Formula	Space group	System	Method	Remark	Result
amorphous InGaZnO4 cooled from the melt at 270 K/ps	-	O atom (of a hydroxyl; neighbours Zn at 1.98 Å (which has 4 O), Zn at 1.99 Å (5 O), In at 2.13 Å (5 O); H at 1.030 Å; 1.03 Å from the defect) at interstitial H (charge +1; as a hydroxyl; nearest metals Zn at 2.4 Å, Zn at 2.5 Å, Zn at 2.6 Å, Ga at 2.6 Å and In at 2.6 Å)	LAK on r2SCAN geometries	such values missed their lab check; a learned potential made the glass	¹⁷O quadrupole coupling constant (C_Q) -3.05 MHz; asymmetry η_Q of the quadrupole coupling tensor 0.14
α-quartz SiO2	P3221	Al on Si's site, net spin 2 μB at charge +1 and 1 μB at charge 0	r2SCAN meta-GGA	one charge would lose its carrier to a band; depends on the cell's size; this method missed its lab check	ε(1+/0) − E_v -0.20 eV; E_c − ε(1+/0) 6.80 eV
bare monoclinic HfO2(-111)	-	band of the antisymmetric deformation of CH3 bonded to N (the lower in wavenumber of 2 such; 2 modes per cell) at the reacting site after the step SiMe3(NMe2) → SiMe3* + NMe2*, 1.3 nm² cell	r2SCAN+rVV10	such values missed their lab check in r2SCAN+rVV10; the product may have lower forms	intensity-weighted mean harmonic frequency 1465 cm^-1; harmonic frequency ω of the deuterated analog (D for H) 1058 cm^-1